| compound | case | method | remark | median percolation barrier for permeation through 5 glass cells, each measured from the free gas [eV] | median E_a for diffusion (highest transition state on the easiest route through the glass vs. the most stable site, n = 5 cells) [eV] |
|---|---|---|---|---|---|
| amorphous-phase GeS₂ | one N2 molecule | PBE0-D3(BJ) on r2SCAN+rVV10 geometries | not checked against measurements; a learned potential made the glass; in some cells the top is approximate, as no saddle converged, or one of the path's saddles is unconfirmed, so the barrier may be too low, or the energy may include a settling of the glass | 0.39 | 0.68 |